Computed values

When a free-standing (010) film of 6 cation layers cut from monoclinic (P21/c) HfO2 (with 2 H2O taken up on each face per 26 Å² cell) is calculated with HSE06 on r2SCAN+rVV10 geometries (remark: not checked against measurements), the E_rel w.r.t. monoclinic P21/c bulk and H2O(g) at 0 K is -31.0 meV per cation.

When a free-standing (001) film of 6 cation layers cut from tetragonal (P42/nmc) Hf0.5Zr0.5O2 (indexed on a 3.6 × 3.6 × 5.2 Å cell, Hf and Zr in alternate planes, with 2 H2O taken up on each face per 26 Å² cell) is calculated with r2SCAN+rVV10 (remark: not checked against measurements; it may have no barrier to the lower form; only metastable), the E_rel w.r.t. monoclinic P21/c bulk and H2O(g) at 0 K is 65.2 meV per cation and the relative energy (vs. this slab's lowest-energy structure found) is 35 meV per cation.